Simulation summary

According to r²SCAN, Y3IrAg2In3 (P-62m) has a mean Bader basin volume (Y) of 16.6 Å³, a mean Bader basin volume (Ir) of 26.0 Å³, a mean Bader basin volume (Ag) of 28.3 Å³ and a mean Bader basin volume (In) of 23.8 Å³. At the r2SCAN+rVV10 level, Cd4Te3Se (R3m) shows a mean Bader basin volume (Cd) of 24.0 Å³, a mean Bader basin volume (Te) of 43.7 Å³ and a mean Bader basin volume (Se) of 36.9 Å³.